Task: estimate the SOGGA result for iron germanide (Fe5Ge) (space group P-3m1).
Answer: magnetic moment 1.66 μB per atom

Task: estimate the optB86b-vdW result for the (101) surface of CuAl2Se4 (space group I-42m) (19.1 Å film) (remark: doubtful: it includes the strain energy of another functional's geometry).
Answer: surface energy 0.75 J/m²

Task: estimate the HSE06 hybrid DFT result for Cu2Ga4P2Se3S (space group C2).
Answer: volume 21.0 Å³ per atom

Q: What does PET-OMat-S (machine-learned potential) give for a neutral In-on-Pd antisite (In_Pd) (site 1 of 2) in Ca-Pd-In compound CaPd6In6 (space group C2/m) (26-atom cell, from the pure elements)?
A: The formation energy is 0.90 eV.

Task: estimate the r2SCAN+D3(BJ) result for a neutral Cl vacancy (site 4 of 6) in SbBrCl3 (space group P1) (30-atom cell, from the pure elements).
Answer: formation energy 1.40 eV

Q: What does vdW-DF-C09 give for a N-for-O substitution (N_O) (5-fold site) in BaMgNa2O8P2 (space group P-3) (1 in 24) (remark: doubtful: it includes the strain energy of another functional's geometry)?
A: The substitution energy is 5.11 eV.

Q: What does HSE06 hybrid DFT give for a nanosheet of HfS4Sb?
A: The work function is 5.91 eV.

Task: estimate the HSE06+D3(BJ) result for a Sc-for-vanadium substitution (Sc_V) in 1T-vanadium(IV) sulfide (1 in 9) (remark: doubtful: the k-mesh, or the interpolation on it, may be too coarse).
Answer: net spin moment of the cell 7.96 μB

Q: What does vdW-DF2 give for the CdPb2SeTe2 (100) surface (space group Imm2) (8.7 Å film) (remark: doubtful: it includes the strain energy of another functional's geometry)?
A: The surface energy is 0.24 J/m².

Task: estimate the r2SCAN meta-GGA result for a Ga-for-Sn substitution (Ga_Sn) in Rh-Sn compound RhSn2 (space group I4/mcm) (1 in 16).
Answer: lattice constant a 6.417 Å, lattice constant c 5.667 Å, mean distance from the doped site to its 15 nearest neighbours 3.191 Å and change in volume per atom -1.280 %

Task: estimate the HSE06 hybrid DFT result for the neutral Te vacancy (V_Te) (site 2 of 2) in AsSb2Te3Y6 (space group P-1) (36-atom cell, from the pure elements) (remark: doubtful: it includes the strain energy of another functional's geometry).
Answer: formation energy 4.06 eV

Task: estimate the GGA-PBEsol result for a (0001)-oriented surface of Rh-Pd compound Rh2Pd (space group P-3m1) (6.6 Å film).
Answer: surface energy 2.65 J/m²